Compound & Space group & Case & Method & Remark & Result \\
\hline
W & Im-3m, No. 229 & P_W at the unstable stacking fault along the 1/2[11-1] slip path on (112) & PBEsol on r2SCAN geometries & not checked against measurements & segregation energy (on the site nearest the fault plane, negative if bound) -1.651 eV \\
interstitial As at the Σ5 (210)[001] symmetric tilt grain boundary in diamond-cubic Si & - & in charge state 0, with 0.99 nm² of boundary area per solute atom & DFT (PBEsol) & not checked against measurements & segregation energy from an interstitial site in bulk Si (negative if bound) (most stable site) -1.46 eV \\
inward diffusion of H at the Ni/Si-terminated NiSi(111) surface & - & axes b < a < c, the most weakly bound atom of an adsorbed layer of 10.4 H atoms/nm² (8 per cell), with the others left on the surface, from its most stable site on the surface to that up to 2.15 Å deep, no tunneling & BEEF-vdW + harmonic transition-state theory on rescaled rev-vdW-DF2 geometries and vibrations & not checked against measurements; metastable, as a structure with two adatoms bonded lies lower & log10 of the rate constant in s⁻¹ (200 °C) 7.4; log10 of the rate constant in s⁻¹ (300 °C) 8.4; log10 of the rate constant in s⁻¹ (400 °C) 9.1 \\
pseudomorphic Os on Nb(100) & - & - & r2SCAN+rVV10 & - & biaxial misfit strain (positive if stretched) (against bcc (100) at the same volume per atom) 8.7 % \\
RuAl(110) surface carrying 8.0 adsorbed hydrogen atoms per nm², with no adsorbates beforehand & - & reaction 1/2 H2(g) → H(surface), cell area 1.00 nm² & rev-vdW-DF2//r2SCAN+rVV10 & r2SCAN+rVV10 missed its lab check; r2SCAN+rVV10's magnetism here may be an artefact & mean reaction energy (from zero up to this coverage) -0.71 eV; mean reaction energy (from 4.0 per nm² up to this coverage) -0.74 eV \\
a-Si3N4 with 4.3 NH2/nm² and 4.3 NH/nm² & - & reaction N-H* + MoCl5 → N-MoCl4* + HCl at a full inhibitor layer of acetic acid (bound by AcOH + NH2* → C2H3O2* + NH3; 4.3 per nm²), less one molecule per cell,, supercell area of 1.16 nm² & HSE06-D3(BJ)//r2SCAN+rVV10 & not checked against measurements; a higher saddle may lie on the way; from a constrained structure, not a true saddle; its edge-sharing tetrahedra may be unusually reactive; one patch of a glass that a learned potential made; the slab has a lower form & transition-state energy (relative to the separated reactants) -1.15 eV; activation barrier (from the adsorbed state) 0.17 eV; shift of the transition-state energy by the inhibitor (inhibited less uninhibited surface, each at its best site) 0.12 eV \\
dissociative attachment process e + SO2H2 → O⁻ + S(O)H2 in the gas phase & - & - & CCSD(T)//ωB97X-D3(BJ) & not checked against measurements & thermochemical threshold energy at 0 K 2.95 eV \\
amorphous phase of In-Ga-Zn-O with 3:2:1 cation stoichiometry & - & In atom (neighbours O at 2.03, 2.05, 2.10 and 2.10 Å; nearest metal Zn at 3.08 Å; 2.24 Å from the defect) at an O vacancy (charge +1; the missing O was bonded to 3 In; nearest metals In at 2.1 Å, In at 2.2 Å, In at 2.3 Å, Ga at 3.0 Å and Ga at 3.4 Å) & DFT (r2SCAN) & not checked against measurements; a learned potential made the glass; it may ionize in a larger cell; this method's Ga and In couplings were 30 to 70% too small in two measured radicals; the isotropic part lacks core polarization; this form is never the stable one in HSE06 & isotropic ¹¹⁵In hyperfine coupling 303 MHz; principal ¹¹⁵In hyperfine value (smallest in size) 288 MHz; principal ¹¹⁵In hyperfine value (middle in size) 290 MHz; principal ¹¹⁵In hyperfine value (largest in size) 331 MHz \\
initially bare Cu(111), after adsorbing 13.7 I per nm² & - & reaction 1/2 I2(g) → I(surface), 0.66 nm² cell & rev-vdW-DF2//r2SCAN+rVV10 & r2SCAN+rVV10 missed its lab check; a rebuilt layer, which a real surface needn't reach; r2SCAN+rVV10's magnetism here may be an artefact & mean reaction energy (from zero up to this coverage) -0.94 eV; mean reaction energy (from 9.1 per nm² up to this coverage) -0.55 eV \\
a-In-Ga-O (cation ratio In:Ga = 2:1) & - & O atom (bonded to 3 In and 1 Ga; 3.02 Å from the defect) at an O vacancy holding two H (charge 0; as two H on metals; the missing O was bonded to 4 In; nearest metals In at 2.1 Å, In at 2.2 Å, In at 2.6 Å, In at 2.6 Å and In at 3.5 Å) & DFT (r2SCAN) & not checked against measurements; a learned potential made the glass; with the core hole its sign may differ & initial-state O 1s binding-energy shift (relative to its element's mean in the defect-free film) 0.03 eV; initial-state O 1s binding-energy shift (relative to the same atom without the defect) -0.04 eV \\
surface decomposition of C2H5* to CH3CH* + H* on the Si termination of TaSi2(10-12) & - & - & harmonic transition-state theory on rev-vdW-DF2 & this method missed its lab check on barriers & log10 of the forward rate constant in s⁻¹ (200 °C) 6.3; log10 of the forward rate constant in s⁻¹ (300 °C) 7.5; log10 of the forward rate constant in s⁻¹ (400 °C) 8.3; log10 of the backward rate constant in s⁻¹ (300 °C, per site at unit coverages) 8.5 \\
beta-Ga2O3 & - & diffusion of interstitial Ni, path: the lowest for long-range travel along one line, charge +1 & hybrid DFT (HSE06) & a rival form or path lies close; the supercell may bias an open shell's anisotropy; not checked against measurements & lowest principal value of the saddle's elastic dipole less the ground state's orientation average (positive if it expands the crystal) -4.4 eV; middle principal value of the saddle's elastic dipole less the ground state's orientation average (positive if it expands the crystal) -1.1 eV; highest principal value of the saddle's elastic dipole less the ground state's orientation average (positive if it expands the crystal) 3.6 eV \\
amorphous Ta2O5 surface with an OH density of 4.7 nm⁻² & - & reaction O-H* + hexyne → O-(hexyne·H)* (hexyne = 3-hexyne), supercell area of 1.27 nm² & optB88-vdW//r2SCAN+rVV10 & not checked against measurements; one patch of a glass that a learned potential made; the slab has a lower form & reaction energy (from the separated reactants to the adsorbed products, with the surface annealed) -1.83 eV \\
interstitial H in a non-crystalline In-Ga-Zn mixed oxide (In:Ga:Zn = 2:2:1 by moles of metal) & - & - & HSE06 (relaxed in HSE06) & a learned potential made the glass; not checked against measurements; the RPA puts such levels lower in energy & standard deviation over sites of the transition level (+1/-1, counting only the hydride at -1) 0.24 eV \\
gas-phase dissociation InH2(SMe) → InH2 + SMe & - & - & B2GP-PLYP-D3(BJ)//ωB97X-D3(BJ) & not checked against measurements & bond dissociation energy at 0 K 3.12 eV \\
short-circuited Ru(0001)/Hf0.5Zr0.5O2(111)/Ru(0001) capacitor with a polar Pca2_1 film & - & 6 cation planes thick, ordered alloy, hcp Ru strained to fit the film, abrupt single-domain model, polarization counted from cubic fluorite, polarized from bottom to top, with one O vacancy just above cation plane 5 from the bottom (by its place in the cubic fluorite), on a site that is threefold in the bulk, one per 45 Å², neutral cell & r2SCAN+rVV10 & not checked against measurements & distance from the emptied site to the nearest Zr (after relaxation) 2.06 Å; distance from the emptied site to the nearest O (after relaxation) 2.04 Å; distance from the emptied site to the nearest Hf (after relaxation) 2.27 Å \\
thermal ALD of Al3Ta on Al-terminated Al3Ta(110) from TaF5, then AlH3(N(CH3)3) & - & doses: 10 Pa for 2 s then 100 Pa for 10 s, with 5 s purges & a mean-field microkinetic model on RPBE//rev-vdW-DF2 (worse than guessing on published processes) & this model missed its lab check; some by-products' volatility is assumed; the cycles deposit an excess of the co-reactant's metal, off the film's composition; the amount may depend on the film's assumed reach; the co-reactant alone keeps depositing its own metal; the outcome rests on a by-product's vapour pressure, which is very unsure & net Al growth per cycle (200 °C) 100 atoms/nm²; net Ta growth per cycle (200 °C) 6.3 atoms/nm² \\
the gas-phase dissociation SnMe3(acac)⁻ → SnMe3 + acac⁻ & - & acac: acetylacetonato & ωB97M-V//ωB97X-D3(BJ) & not checked against measurements & dissociation energy at 0 K 0.76 eV \\
gas-phase dissociative electron attachment e⁻ + BCl3(PMe3) → BCl2(PMe3)⁻ + Cl & - & - & ωB97M-V//ωB97X-D3(BJ) & not checked against measurements & thermochemical threshold energy at 0 K 4.52 eV \\
a Si dangling bond (backed by three N) near the interface of SiO2 on Si3N4 (model 2) & - & 2.4 Å into the amorphous Si3N4 from interface 2 & DFT (r2SCAN) & one site in one model; the glass itself may hold the carrier; the same calculation in HSE06 missed its lab check & transition level above valence band of amorphous Si3N4 (+1/0) 0.41 eV \\
amorphous Al2O3 surface with an OH density of 7.2 nm⁻² & - & reaction O-H* + MoCl5 → O-MoCl4* + HCl at a full inhibitor layer of butyltrihydroxysilane (bound by Si(nBu)(OH)3 + OH* → SiC4H11O3* + H2O; 3.6 per nm²), supercell area of 1.11 nm² & r2SCAN+rVV10 & an unconfirmed saddle; one patch of a glass that a learned potential made; the slab has a lower form & Bader charge of the reacting H atom at the transition state 0.52 e; Bader charge of the reacting Cl atom at the transition state -0.53 e \\
NbP & I41md, No. 109 & freestanding 1.17 nm thick membrane with (100) surface orientation, made, 7-atomic-layer-thick film & PBEsol on rescaled r2SCAN geometries & not checked against measurements & excess energy over the bulk crystal (0 K) 0.497 eV/atom; excess energy per nominal surface area (0 K) 2.95 J/m² \\
monoclinic HfO2 & P21/c & Al on Hf's site next to N on O's site, charge +3, spin 1/2, on the O site with 3 Hf at a mean 2.08 Å, about C1 symmetry, nucleus: O with 1 N at 1.30 Å and 2 Hf at 2.16 to 2.38 Å, 1.3 Å from the atom with the most spin & PBEsol on HSE06 geometries & - & isotropic ¹⁷O hyperfine coupling a -10.7 MHz; axial ¹⁷O hyperfine coupling b (A∥ = a + 2b) -40.2 MHz; quadrupole coupling eQVzz/h of ¹⁷O -10.8 MHz; net spin on the atom (in its Voronoi cell) 0.238 electrons \\
clean (110) surface of GaP & - & reaction Te (adatom) + P (top layer) → Te (top layer) + P (adatom) (an adatom's exchange into the top layer), surface supercell of 1.25 nm² & rev-vdW-DF2//r2SCAN+rVV10 & not checked against measurements & reaction energy 0.75 eV; reaction energy (to the product, at the best site found) 0.56 eV \\
gas-phase ion-pair formation e⁻ + Htfac → CH3C(O)CHC(CF2)OH⁺ + F⁻ + e⁻ & - & parent molecule: trifluoroacetylacetone (enol) & B2GP-PLYP-D3(BJ)//ωB97X-D3(BJ) & not checked against measurements & thermochemical threshold energy at 0 K 9.43 eV \\
w-AlN & - & V(Al) defect, charge 0, spin 3/2, about C3v symmetry, nucleus: N with 4 Al at 1.88 to 1.91 Å, 5.04 Å from the atom with the most spin, mean of 3 alike & hybrid DFT (HSE06) & - & principal ¹⁴N hyperfine value (smallest in size) 0.22 MHz; principal ¹⁴N hyperfine value (middle in size) 0.23 MHz; principal ¹⁴N hyperfine value (largest in size) 1.73 MHz; core-polarization part of the isotropic ¹⁴N hyperfine coupling -0.45 MHz \\
cubic BAs & F-43m, No. 216 & O(i) defect, atoms exchanged with reservoirs of the pure elements & r2SCAN with HSE06 band edges & a lower state may be missing; not checked against measurements & formation energy with Fermi level in mid gap -0.18 eV; most stable charge with Fermi level in mid gap 0.00 e \\
dissociative ionization of gaseous AlBr2I into AlBr2 + I⁺ + 2 e⁻ by electron impact & - & - & PBE0-D3(BJ)//ωB97X-D3(BJ) & not checked against measurements & thermochemical threshold energy at 0 K 13.70 eV \\
amorphous InGaZnO4 & - & In atom (bonded to 5 O; 3.87 Å from the defect) at an O vacancy holding one H (charge +1; as H on metal; the missing O was bonded to 1 In, 2 Ga and 1 Zn; nearest metals Ga at 1.8 Å, Zn at 2.1 Å, In at 2.3 Å, Ga at 2.3 Å and Ga at 3.4 Å) & LAK on r2SCAN geometries & such values missed their lab check, which had only other elements; a learned potential made the glass & quadrupole coupling C_Q of ¹¹⁵In -268 MHz \\
CuAl2 & I4/mcm, No. 140 & I bound to the Al vacancy, I coordination: 4 Cu + 11 Al, vacancy E_f included, I ref.: HI with H2 evolved, Al ref.: pure element & r2SCAN+rVV10 on rescaled r2SCAN geometries & not checked against measurements & solution energy (without zero-point energy) 2.61 eV; solution energy (with zero-point energy from r2SCAN) 2.63 eV \\
gaseous Co(CO)(NO)(CNMe) & - & name: carbonyl(methyl isocyanide)(nitrosyl)cobalt & binary-encounter-Bethe (BEB) theory on Hartree-Fock orbitals with an ωB97M-V threshold & not checked against measurements; its ionization threshold is unsure; Hartree-Fock's electronic state may differ from DFT's; spin-contaminated & peak total electron-impact ionization cross section 13.5 Å²; electron energy at the peak of the ionization cross section 97 eV \\
3C-SiC & F-43m & Sb on Si's site, charge +1 & DFT (r2SCAN) & - & displacement of Sb from the lattice site 0.00 Å \\